Calculated properties

amorphous Al2O3-SiO2-La2O3 (31.9 mol% SiO2 and 13.4 mol% La2O3, balance Al2O3) by r2SCAN+rVV10 (remark: a learned potential made the glass) → harmonic heat capacity (100 K) 0.210 J/(g K), harmonic heat capacity (150 K) 0.337 J/(g K), harmonic heat capacity (200 K) 0.446 J/(g K), harmonic heat capacity (250 K) 0.534 J/(g K), harmonic heat capacity (300 K) 0.605 J/(g K), harmonic heat capacity (400 K) 0.703 J/(g K)